Computed values

Crystal; Space group; Case; Method; WF [eV]; measured
yttrium scandium oxide Y2Sc2O; P4/mmm, No. 123; (001) facet, terminated by 2 Sc over Y2O; r2SCAN meta-GGA; 2.62; -
dysprosium platinum antimonide DyPtSb; F-43m, No. 216; (311) facet, terminated by Dy over Sb; r2SCAN meta-GGA; 2.83; -
(001)-oriented Sc2Mg2AgAu2Zn surface; P-4m2, No. 115; terminated by AgAu over ScMg; r2SCAN meta-GGA; 4.24; -
silver molybdenum telluride AgMo6Te6; C2/m, No. 12; (10-1) facet, terminated by Te over Te, Ag and Mo; r²SCAN+rVV10; 4.46; -
Heusler Co2MnGa; Fm-3m; (111) surface, ending in half a plane of Co over Ga; r2SCAN meta-GGA; 4.39; -
Mg4CuGa; I422; (110) surface, ending in half a plane of Mg over Mg; r2SCAN meta-GGA; 3.67; -
MgPd2Cu intermetallic; Fm-3m, No. 225; (100) facet, terminated by MgCu over 2 Pd; r2SCAN meta-GGA; 3.25; -
DyZn5 intermetallic; P6/mmm, No. 191; (10-10) facet, terminated by Zn over 2 Zn; r2SCAN meta-GGA; 4.29; -
Pr3Tl5; Cmcm; (001) surface, ending in half a plane of Tl over 2 Pr; r2SCAN meta-GGA; 3.17; -
Nd3Ni2Sn7 intermetallic; Cmmm, No. 65; (010) facet, terminated by a half layer of NdSn over 2 Sn; r2SCAN meta-GGA; 2.70; -
holmium cobalt silicide HoCo2Si2; I4/mmm, No. 139; (101) facet, terminated by a half layer of Ho over Co; r2SCAN meta-GGA; 3.47; -
NbCoRuZn intermetallic; F-43m, No. 216; (100) facet, terminated by a half layer of CoRu over NbZn; r2SCAN meta-GGA; 4.00; -
Cu2CdSnSe2S2; Fmm2; (100) surface, ending in Cu2Se2 over CdSnS2; r2SCAN meta-GGA; 5.62; -
scandium copper silicide ScCuSi; P-62m, No. 189; (10-10) facet, terminated by Sc over Si; r2SCAN meta-GGA; 3.12; -
Sr2TmReO6; Fm-3m; (331) surface, ending in 2 O (out of SrO3) over Tm, SrO (out of SrO3) and Re; r2SCAN meta-GGA; 3.14; -
Sr2RhPdGa4 intermetallic; Amm2, No. 38; (001) facet, terminated by Sr over 2 Ga and Pd; r2SCAN meta-GGA; 2.11; -
Pr2Pd2In intermetallic; P4/mbm, No. 127; (110) facet, terminated by Pd over Pr2Pd2; r2SCAN meta-GGA; 3.89; -
calcium rhodium boride Ca2Rh5B4; Fmmm, No. 69; (111) facet, terminated by a half layer of Rh over Ca; r2SCAN meta-GGA; 3.37; -
hafnium nickel phosphide Hf2NiP; P21/m, No. 11; (001) facet, terminated by Hf over P; r2SCAN meta-GGA; 2.80; -
samarium silver silicide SmAg2Si2; I4/mmm, No. 139; (101) facet, terminated by a half layer of Sm over Ag; r2SCAN meta-GGA; 2.75; -
(110)-oriented type-I clathrate elemental silicon surface; Pm-3n, No. 223; terminated by a half layer of Si over Si and 2 Si; r2SCAN meta-GGA; 4.87; Si (Fd-3m): work function = 4.7 eV (single crystal, (110) face, clean reconstructed surface)
titanium tantalum silicide Ti3Ta3Si4; Amm2, No. 38; (001) facet, terminated by Ti2Si2 over Si; r2SCAN meta-GGA; 4.42; -
Y3Ir2PdSn3; P-62m; (0001) surface, ending in Y3Pd over Ir2Sn3; r2SCAN meta-GGA; 2.94; -
cobalt niobium sulfide CoNb3S6; P6322, No. 182; (0001) facet, terminated by 3 S over 3 Nb; r2SCAN meta-GGA; 6.19; -